Calculated properties

## NdAs2O4Cl (space group P4/mmm)
PBEsol+SOC results
net moment: 0.4 μB per atom

## NaMoGa2F6 (space group Fm-3m)
r2SCAN results
net moment: 0.3 μB per atom

## V8FeCoZn2 (space group I4/mmm)
r2SCAN results
remark: doubtful
net moment: 0.2 μB per atom

## Co2Pd3Ni3 (space group Pm)
rev-vdW-DF2 results
net moment: 0.8 μB per atom

## V3GeO8 (space group Immm)
PBEsol results
net moment: 0.2 μB per atom

## Ba6FeCoC8 (space group P-1)
BEEF-vdW results
net moment: 0.1 μB per atom

## lithium nitridoferrate(II) (space group Immm)
HISS results
remark: doubtful: this method may have relaxed the cell to another structure than the given one
net moment: 0.3 μB per atom

## MnWB (space group P4/mbm), lattice fixed to that of MoWB
HISS results
net moment: 1.3 μB per atom